DFT results

## antifluorite distrontium silicide
diffusion Monte Carlo on cohesion (with LDA's fixed nodes) results
cohesive energy by diffusion Monte Carlo: 3.02 eV per atom

## YZrAsS5 (space group P21)
r2SCAN+rVV10 results
volume: 20.3 Å³/atom